DFT results

LiI in P63mc, hexagonal, type: rock salt | derived from the RPA on a second structure type (on r2SCAN's orbitals) | abs(ΔE_RPA) relative to the B1 phase: 14 meV per atom
PtMoO5 in P21/c, monoclinic | HSE | calculated bandgap: 2.1 eV
Li2O in P-3, trigonal | r²SCAN | formation enthalpy: -1.9 eV atom⁻¹; vs experimental value: Li2O (cubic, Fm-3m): formation enthalpy -597.9 kJ/mol, or -2.066 eV/atom (298.15 K)
Ru2AgGe in P1, triclinic | r²SCAN | ΔE vs. competing phases: 69 meV per atom | DOS(EF): 0.46 per eV per atom
BaMgS2 in Pnma, orthorhombic | r²SCAN | net magnetic moment μ: 0.0 μB per atom
Mn2SiTe4 in Pnma, orthorhombic | r2SCAN+rVV10 | volume per atom: 28 Å³/atom
LaCo2Al in Pmmn, no spin | r²SCAN | volume per atom: 19 Å³/atom
Cu2NiO3 in Pmmn, orthorhombic | r2SCAN+U+rVV10 | volume per atom: 10 Å³/atom
SiN2 in I-4m2, tetragonal | r²SCAN | volume per atom: 10 Å³/atom
Sn2O4Se in P21, monoclinic | r2SCAN+rVV10 | net magnetic moment μ: 0.0 μB per atom
WTeSe in Cm, monoclinic | r2SCAN+rVV10 | shear modulus: 28 GPa | elastic modulus (E): 69 GPa
ordered Sr2Hf0.5Ti0.5O4 in Cmmm, orthorhombic | r²SCAN | formation enthalpy: -3.4 eV atom⁻¹